Computed values

HSE06 hybrid DFT predicts that Cd at a substitutional site (CdSi) in silicon (Si) (charge 0, spin 1, about C3v symmetry, nucleus: Cd with 4 Si at 2.47 to 2.58 Å, part of the defect, 2.57 Å from the atom with the most spin) (remark: the ground state is unsure; the isotropic part lacks core polarization) has a principal ¹¹¹Cd hyperfine value (smallest in size) of 127 MHz, a principal ¹¹¹Cd hyperfine value (middle in size) of 127 MHz and a principal ¹¹¹Cd hyperfine value (largest in size) of 237 MHz.